First-principles data

| Formula | Case | Functional | Remark | top of the occupied states relative to that of the polar orthorhombic Pca2_1 film, anion-aligned [eV] | ΔE_C relative to the polar Pca21 film (aligned at the anions) [eV] |
|---|---|---|---|---|---|
| antipolar orthorhombic (Pbca) Hf0.5Zr0.5O2 with Ca on 3.12% of the cation sites and compensating vacancies on 1.56% of the O sites | clamped to the polar phase's (001) plane at -1% biaxial strain, in its own lowest orientation, one quasi-random Zr16Hf15CaO63 cell | HSE06 on r2SCAN+rVV10 geometries | not checked against measurements | -0.11 | 0.17 |
| Sc-doped monoclinic ZrO2 (P21/c) with Sc on 6.25% of cation sites and charge-compensating vacancies on 1.56% of O sites | film constrained in plane to the (001) net of the polar phase, biaxially strained by +2%, own lowest-energy orientation, alloy modeled by one Zr30Sc2O63 SQS | HSE06 on r2SCAN+rVV10 geometries | not checked against measurements | 0.07 | 0.08 |
| monoclinic HfO2 (P21/c) | lattice-matched to the polar phase's (011) plane under -2% biaxial strain, in its own preferred orientation by energy | HSE06 on r2SCAN+rVV10 geometries | not checked against measurements | -0.08 | -0.28 |
| polar orthorhombic (Pca21) Hf0.5Zr0.5O2 with Mg on 3.12% of the cation sites and compensating vacancies on 1.56% of the O sites | clamped to the polar phase's (001) plane at -1% biaxial strain, in its own lowest orientation, one quasi-random Zr16Hf15MgO63 cell | HSE06 on r2SCAN+rVV10 geometries | not checked against measurements | 0.00 | 0.00 |
| Si-alloyed polar Pca2₁ ZrO2 with Si on 6.25% of cation sites | film constrained in plane to the (111) net of the polar phase, biaxially strained by -2%, own lowest-energy orientation, alloy modeled by one Zr30Si2O64 SQS | HSE06 on r2SCAN+rVV10 geometries | not checked against measurements; the polar phase is strongly distorted; the best-oriented polar phase is strongly distorted | 0.00 | 0.00 |
| antipolar o-Hf0.5Zr0.5O2 (Pbca) with Ge substituted at 6.25% of the cation sites | film constrained in plane to the (111) net of the polar phase, biaxially strained by +2%, own lowest-energy orientation, alloy modeled by one Hf15Zr15Ge2O64 SQS | HSE06 on r2SCAN+rVV10 geometries | not checked against measurements | 0.07 | -0.51 |
| monoclinic (P21/c) HfO2 with uncompensated vacancies on 1.56% of the O sites | clamped to the polar phase's (001) plane at +2% biaxial strain, in its own lowest orientation, Hf32O63 cell | HSE06 on r2SCAN+rVV10 geometries | not checked against measurements | -0.12 | -0.07 |
| polar orthorhombic HfO2 (space group 29) with cation-site Ca at 3.12% and compensating O vacancies on 1.56% of the O sublattice | film constrained in plane to the (001) net of the polar phase, biaxially strained by 0%, own lowest-energy orientation, alloy modeled by one Hf31CaO63 SQS | HSE06 on r2SCAN+rVV10 geometries | not checked against measurements | 0.00 | 0.00 |